CuAg3 (space group Pm-3m)
functional: PBEsol
remark: without LO-TO splitting
highest zone-center phonon: 192 cm⁻¹

Ni5Au2Sb (space group I4/mmm)
functional: MACE-MPA-0 (machine-learned potential)
volume: 13.8 Å³ per atom